Within r2SCAN meta-GGA, Sr$_4$PbTe$_3$Se$_2$ in Cm is found to have a mean electronic relative permittivity of 6.697 and a long-wavelength refractive index (mean over directions) of 2.588. Ba$_4$RhAsBrCl in P2/m was studied in r2SCAN meta-GGA (remark: doubtful), where its mean electronic relative permittivity equals 6.418 and its long-wavelength refractive index (mean over directions) equals 2.533. Na$_2$LaBiTe$_3$S in Pm was studied in r2SCAN meta-GGA, where its mean electronic relative permittivity equals 7.764 and its long-wavelength refractive index (mean over directions) equals 2.787. Within GGA-PBEsol, Ba$_4$SeS$_5$ in Cm is found to have a mean electronic relative permittivity of 6.780 and a long-wavelength refractive index (mean over directions) of 2.604. CsRb$_3$N$_6$I$_2$ in P4 was studied in r2SCAN meta-GGA, where its mean electronic relative permittivity equals 2.758, its long-wavelength refractive index (mean over directions) equals 1.661 and its birefringence (extraordinary less ordinary index) equals -0.113. Na3Ag2AuF6 in C2/m was studied in AK13, where its mean electronic relative permittivity equals 2.850 and its long-wavelength refractive index (mean over directions) equals 1.688. NaAgF$_4$ in I4/mcm was studied in r2SCAN+D3(BJ), where its mean electronic relative permittivity equals 2.716 and its long-wavelength refractive index (mean over directions) equals 1.648. BaLaNO in Cm was studied in r2SCAN meta-GGA (remark: doubtful), where its mean electronic relative permittivity equals 5.874 and its long-wavelength refractive index (mean over directions) equals 2.424. Bi$_2$VSbO$_8$ in I$\bar{4}$ was studied in r2SCAN meta-GGA, where its mean electronic relative permittivity equals 5.899, its long-wavelength refractive index (mean over directions) equals 2.429 and its birefringence (extraordinary less ordinary index) equals -0.100. Within GGA-PBEsol, Mg$_4$STe$_3$ in Pmm2 is found to have a mean electronic relative permittivity of 5.401 and a long-wavelength refractive index (mean over directions) of 2.324. Within r2SCAN+D3(BJ)-ATM, La2SeSO6Cl2 in Pm is found to have a mean electronic relative permittivity of 2.839 and a long-wavelength refractive index (mean over directions) of 1.685. Within r2SCAN meta-GGA, Cu$_3$PS$_4$ in Pmn2$_1$ (+1.6% biaxial strain in (001), no Poisson relaxation) (remark: doubtful) is found to have a mean electronic relative permittivity of 8.623 and a long-wavelength refractive index (mean over directions) of 2.936. Ca$_4$PAsBr$_2$ in P2/m was studied in DFT-LDA, where its mean electronic relative permittivity equals 6.080 and its long-wavelength refractive index (mean over directions) equals 2.466. Within AM05, wurtzite CdS in P6$_3$mc (-1% axial strain in the [0001] direction) (remark: doubtful) is found to have a mean electronic relative permittivity of 6.077 and a long-wavelength refractive index (mean over directions) of 2.465. In the lab, unstrained CdS (P63mc) shows a refractive index of 2.5 (average index). In the lab, unstrained CdS (wurtzite, P63mc) shows an electronic permittivity of 5.4. Within GGA-PBEsol, Na$_2$MgZrSe$_4$ in P2/m (-0.5% (010) biaxial strain) (remark: doubtful) is found to have a mean electronic relative permittivity of 8.120 and a long-wavelength refractive index (mean over directions) of 2.849. Within r2SCAN meta-GGA, Cs$_2$LiInCl$_6$ in P$\bar{3}$m1 is found to have a mean electronic relative permittivity of 2.751, a long-wavelength refractive index (mean over directions) of 1.659 and a birefringence (extraordinary less ordinary index) of 0.009.